ωB97X-D3(BJ) predicts that gaseous AsH2Cl (name: chloroarsine) has a harmonic frequency ω_1 (of 6 modes, lowest first) of 423 cm^-1, a harmonic frequency ω_2 (of 6 modes, lowest first) of 768 cm^-1, a harmonic frequency ω_3 (of 6 modes, lowest first) of 788 cm^-1, a harmonic frequency ω_4 (of 6 modes, lowest first) of 1022 cm^-1, a harmonic frequency ω_5 (of 6 modes, lowest first) of 2248 cm^-1 and a harmonic frequency ω_6 (of 6 modes, lowest first) of 2257 cm^-1.
RPBE//rev-vdW-DF2 predicts that OSiO adsorbed on Al/Ni-terminated NiAl(110) (remark: the same calculation in rev-vdW-DF2 missed its lab check) has a formation energy (gas-phase references: H₂O, SiH₄, H₂) of -1.56 eV.